Simulation summary

Task: estimate the r²SCAN50 result for orthorhombic Al1 As1 Ga1 Sb1 (space group Pmm2).
Answer: theoretical direct band gap 3.065 eV

Task: estimate the r²SCAN result for hexagonal Ag5 Rb1 (space group P6/mmm).
Answer: ρ_calc 7.684 g/cm^3, ⟨dNN⟩ 2.921 Å, lattice parameter along the a axis 5.869 Å, unit-cell edge length c 4.527 Å and mean first-shell distance at the Ag site 2.863 Å

Task: estimate the GGA-PBEsol result for triclinic Au1 In2 La1 O6 (space group P-1).
Answer: G_Hill 49.21 GPa, Hill Young's modulus EH 130.5 GPa, Poisson's ratio (Voigt–Reuss–Hill average) 0.326, longitudinal sound velocity vl (polycrystalline) 4.875 km/s and shear sound speed (polycrystalline) 2.477 km/s

Q: What does r²SCAN give for tetragonal ordered In0.25Ga0.75N (space group P-4m2) (uniaxial [100] strain of +1.5%)?
A: The volume per atom is 12.5 Å³ per atom.